Simulation summary

Task: estimate the r2SCAN+rVV10 result for the cesium sodium thallium chloride CsNa2Tl3Cl6 (C2/m, No. 12).
Answer: formation energy -1.65 eV/atom

Q: What does r²SCAN give for the Ca-La-Pt-Cu compound CaLaPtCu (Amm2, No. 38)?
A: The formation energy is -0.69 eV/atom.

Q: What does r²SCAN give for the Co-Ni-Pt compound CoNiPt6 (P4/mmm, No. 123)?
A: The formation energy is -0.11 eV/atom.

Task: estimate the r²SCAN result for Ba2Ga5Ge3 (P-4m2).
Answer: formation energy -0.41 eV/atom

Task: estimate the r²SCAN result for the Ti-Rh-Sn compound Ti6RhSn2 (P-62m, No. 189).
Answer: formation energy -0.41 eV/atom

Task: estimate the r2SCAN+rVV10 result for CaISbYb (R3m, No. 160).
Answer: formation energy -1.42 eV/atom

Q: What does r²SCAN give for the potassium cadmium fluoride K2Cd2F7 (Cmmm, No. 65)?
A: The formation energy is -2.39 eV/atom.

Task: estimate the r2SCAN+rVV10 result for the potassium magnesium rhodium chloride KMgRhCl6 (P312, No. 149).
Answer: formation energy -1.67 eV/atom

Q: What does r²SCAN give for the hafnium titanium tin carbide HfTiSnC (P-3m1, No. 164)?
A: The formation energy is -0.80 eV/atom.

Task: estimate the r²SCAN result for the Hf-Zr-Pd compound Hf2ZrPd9 (P4/mmm, No. 123).
Answer: formation energy -0.85 eV/atom

Q: What does r2SCAN+rVV10 give for (NH4)2H2P2O6 (Pccn)?
A: The formation energy is -1.19 eV/atom.

Q: What does r2SCAN+U give for the mercury nickel oxide HgNiO2 (R-3m, No. 166)?
A: The formation energy is -0.84 eV/atom.

Task: estimate the r²SCAN result for Zr3Pd4Cu2 (C2/m).
Answer: formation energy -0.58 eV/atom

Task: estimate the r²SCAN result for the sodium protactinium hafnium selenide Na2PaHfSe4 (P2/m, No. 10).
Answer: formation energy -1.47 eV/atom

Q: What does r²SCAN give for the Ca-La-Cu compound CaLaCu2 (P2_1/m, No. 11)?
A: The formation energy is -0.14 eV/atom.

Task: estimate the r²SCAN result for NaNdP2S6 (P-1, No. 2).
Answer: formation energy -1.10 eV/atom

Q: What does r2SCAN+rVV10 give for the iron platinum selenide FePtSe4 (C2/m, No. 12)?
A: The formation energy is -0.32 eV/atom.

Q: What does r²SCAN give for Li3N4O12Tl (R32, No. 155)?
A: The formation energy is -0.88 eV/atom.

Task: estimate the r²SCAN result for PbTh2N2 (I4/mmm).
Answer: formation energy -1.56 eV/atom

Task: estimate the r²SCAN result for Ti5MoGa2 (P-4m2).
Answer: formation energy -0.33 eV/atom

Task: estimate the r²SCAN result for the Ti-Ru-Ir-In compound TiRuIrIn (F-43m, No. 216).
Answer: formation energy -0.63 eV/atom

Task: estimate the r²SCAN result for the Y-In compound Y3In11 (Immm, No. 71).
Answer: formation energy -0.29 eV/atom

Task: estimate the r²SCAN result for the Y-Ti-Rh compound YTi4Rh5 (P4/mmm, No. 123).
Answer: formation energy -0.81 eV/atom

Q: What does r²SCAN give for the uranium neptunium sulfide UNp5S6 (C2/m, No. 12)?
A: The formation energy is -2.02 eV/atom.